Calculated properties

Crystal	Symmetry	System	Method	Remark	Result
NiSiO3	C2/c	neutral Ni vacancy (4-fold site), 40-atom cell	DFT-r2SCAN	doubtful: two programs disagree under PBEsol	total spin moment per cell 16 Bohr magnetons
WO<sub>3</sub>	P-42<sub>1</sub>m	iridium at the tungsten position (IrW), substitution level 1/8	DFT-r2SCAN	-	total spin moment per cell 3 Bohr magnetons
laurionite-type BaHOI	-	yttrium at the barium position (YBa), substitution level 1/8	r2SCAN+D3(BJ)-ATM	-	total spin moment per cell 1 Bohr magnetons
trirutile ZnTa<sub>2</sub>O<sub>6</sub>	-	sodium at the tantalum position (NaTa), substitution level 1/8	BLYP	-	total spin moment per cell 3.917 Bohr magnetons; largest local spin magnetic moment μ<sub>spin</sub> 0.924 Bohr magnetons